At the r2SCAN meta-GGA level, interstitial H at the (211) TB in C11b-type WSi2 (A = 0.85 nm² per solute) (remark: not checked against measurements) shows a lowest segregation energy relative to an interstitial site in bulk WSi2 (negative = favored) of -0.81 eV.